RPBE-D3//r2SCAN+rVV10 gives SiMe3Cl adsorbed on Si(111), with one CH3 on each top Si atom (adsorbed without dissociation, 0.87/nm²) (remark: not checked against measurements) a ΔE_ads (negative means binding) of -0.30 eV. RPBE//rev-vdW-DF2 gives the Si-terminated MoSi2(10-11) slab (hexagonal bulk structure) with Mo(PF3)6 adsorbed (remark: the same calculation in rev-vdW-DF2 missed its lab check) a binding energy to the surface (negative if bound) of 0.35 eV and a ΔE_form (ref. Mo(s), HF(g), PH3(g), H2(g)) of -7.59 eV. r2SCAN+rVV10 predicts that HCOOH adsorbed on an amorphous SiO2 surface carrying 4.1 F per nm² (adsorbed without dissociation, 0.69/nm²) (remark: not checked against measurements; one small patch, and a learned potential made the glass; the surface is metastable, as it has a lower form) has a ΔE_ads (negative means binding) of -0.51 eV. rev-vdW-DF2 predicts that NH3 adsorbed on the Rh(111) surface with 1.3 preadsorbed Cp ligands per nm² (cell cross-section 1.57 nm^2) (remark: this method missed its lab check on clean surfaces) has a binding energy to the surface (negative if bound) of -0.97 eV. vdW-DF2 gives atomic F adsorbed on TiN(111), with a full layer of F in the places of the next N (surface coverage 1.08 /nm²) (remark: not checked against measurements; an idealized termination; a bond of the surface opens) a ΔE_ads (negative means binding) of -3.88 eV and an energy of adsorption from half an isolated F2 molecule of -2.96 eV. HSE06-D3//r2SCAN+rVV10 gives HCl adsorbed on chlorinated α-Al2O3(0001), with 5.1 terminal Cl and 5.1 bridging OH per nm² (adsorbed without dissociation, 0.73/nm²) (remark: not checked against measurements) a ΔE_ads (negative means binding) of -0.21 eV. rev-vdW-DF2 gives N2 adsorbed on Mo(110) with an Si precoverage of 16.9 nm⁻² (cell cross-section 1.12 nm^2) (remark: this method missed its lab check on clean surfaces) a binding energy to the surface (negative if bound) of -0.13 eV. rev-vdW-DF2 gives tBuOH adsorbed on bare Ir(111) (adsorbed without dissociation, 0.98/nm²) (remark: the same calculation in r2SCAN+rVV10 missed its lab check) a ΔE_ads (negative means binding) of -0.79 eV.